Calculated properties

- CaMg2P2 (space group P-3m1), at 600 kelvin: r²SCAN third-order force as a percentage of the second-order force for classical thermal displacements 25, four-phonon scattering as a percentage of all scattering of heat-carrying phonons 11, percentage contribution of tunneling to thermal conductivity 5
- Ga2Al2GeO8 (space group C2/m), at 600 kelvin: r²SCAN third-order force as a percentage of the second-order force for classical thermal displacements 18, four-phonon scattering as a percentage of all scattering of heat-carrying phonons 6, percentage contribution of tunneling to thermal conductivity 6
- K2YbMgBi2 (space group P-4m2), at 300 kelvin: r²SCAN+rVV10 third-order force as a percentage of the second-order force for classical thermal displacements 21, four-phonon scattering as a percentage of all scattering of heat-carrying phonons 8, percentage contribution of tunneling to thermal conductivity 3
- CaFe2O4-type BaHo2O4, at 600 kelvin: r²SCAN third-order force as a percentage of the second-order force for classical thermal displacements 22, four-phonon scattering as a percentage of all scattering of heat-carrying phonons 9, percentage contribution of tunneling to thermal conductivity 17
- Sr2LaRuO6 (space group P2_1/c), at 300 kelvin: r²SCAN third-order force as a percentage of the second-order force for classical thermal displacements 16, four-phonon scattering as a percentage of all scattering of heat-carrying phonons 10, percentage contribution of tunneling to thermal conductivity 20
- RbLuSe2 (space group R-3m), at 600 kelvin: r²SCAN+rVV10 third-order force as a percentage of the second-order force for classical thermal displacements 29, four-phonon scattering as a percentage of all scattering of heat-carrying phonons 14, percentage contribution of tunneling to thermal conductivity 6
- K3ScSi2O7 (space group P6_3/mmc), at 300 kelvin: r²SCAN third-order force as a percentage of the second-order force for classical thermal displacements 16, four-phonon scattering as a percentage of all scattering of heat-carrying phonons 27, percentage contribution of tunneling to thermal conductivity 22
- BYF (BaY2F8) (space group C2/m), at 600 kelvin: r²SCAN third-order force as a percentage of the second-order force for classical thermal displacements 24, four-phonon scattering as a percentage of all scattering of heat-carrying phonons 17, percentage contribution of tunneling to thermal conductivity 36
- CsYCdSe3 (space group Cmcm), at 300 kelvin: r²SCAN+rVV10 third-order force as a percentage of the second-order force for classical thermal displacements 21, four-phonon scattering as a percentage of all scattering of heat-carrying phonons 15, percentage contribution of tunneling to thermal conductivity 7
- gold monosulfide (AuS) (space group C2/m), at 300 kelvin: r²SCAN+rVV10 third-order force as a percentage of the second-order force for classical thermal displacements 17, four-phonon scattering as a percentage of all scattering of heat-carrying phonons 20, percentage contribution of tunneling to thermal conductivity 1
- Cu2MgSiSe3S (space group Cm), at 300 K: r²SCAN third-order force as a percentage of the second-order force for classical thermal displacements 20, four-phonon scattering as a percentage of all scattering of heat-carrying phonons 13, percentage contribution of tunneling to thermal conductivity 2
- CaVO2 (space group R-3m), at 600 kelvin: r²SCAN+U third-order force as a percentage of the second-order force for classical thermal displacements 21, four-phonon scattering as a percentage of all scattering of heat-carrying phonons 11, percentage contribution of tunneling to thermal conductivity 2
- SrAg2O4 (space group I4_1/a), at 600 kelvin: r²SCAN third-order force as a percentage of the second-order force for classical thermal displacements 23, four-phonon scattering as a percentage of all scattering of heat-carrying phonons 9, percentage contribution of tunneling to thermal conductivity 6
- AgZn2AlTe4 (space group I-42m), at 300 kelvin: r²SCAN+rVV10 third-order force as a percentage of the second-order force for classical thermal displacements 22, four-phonon scattering as a percentage of all scattering of heat-carrying phonons 22, percentage contribution of tunneling to thermal conductivity 2
- silver cobalt oxide (AgCoO2) (space group P6_3/mmc), at 300 kelvin: r²SCAN+U third-order force as a percentage of the second-order force for classical thermal displacements 13, four-phonon scattering as a percentage of all scattering of heat-carrying phonons 8, percentage contribution of tunneling to thermal conductivity 2
- cobalt antimony sulfide (CoSbS) (space group P2_13), at 600 kelvin: r²SCAN third-order force as a percentage of the second-order force for classical thermal displacements 18, four-phonon scattering as a percentage of all scattering of heat-carrying phonons 5, percentage contribution of tunneling to thermal conductivity 2